When orthorhombic Ba2IrO8RhSr2 in Amm2 is calculated with DFT (PBEsol) (remark: doubtful: the cell and its end members may not have kept one structure), the enthalpy of mixing ΔH_mix from the I4mm end members BaSrIrO4 and BaSrRhO4 is -6.282 meV atom⁻¹.